DFT results

According to rev-vdW-DF2, an antiparallel bilayer of ZrS2 on H-MoTe2 in AbA CbA stacking (sites labeled bottom to top, uppercase for anions and lowercase for cations, strained to the same lattice parameter) (remark: not checked against measurements; rough, as the gap is nearly or fully closed; sensitive to the choice of valence shells) has a total energy minus that of the AbA BaC stacking sequence of -22.11 meV per unit cell and a vdW gap d_vdW (atomic plane to atomic plane) of 3.086 angstrom.